Simulation summary

Formula  Theory  Remark  Step-down rate per path via exchange with a step-edge atom at 25 °C [s⁻¹]  Step-down rate per path via exchange with a step-edge atom at 100 °C [s⁻¹]  Step-down rate per path via exchange with a step-edge atom at 250 °C [s⁻¹]  Step-down rate per path via exchange with a step-edge atom at 400 °C [s⁻¹]
a single Mg adatom at a B step (with a triangular microfacet) of Zn(0001)  transition-state theory on PBEsol with r²SCAN+rVV10's prefactor  the same calculation in r2SCAN+rVV10 missed its lab check on barriers; the prefactor is assumed, and may be tenfold off; only a scale, as the barrier is under 3 kT  1.1e+12  1.2e+12  1.3e+12  1.4e+12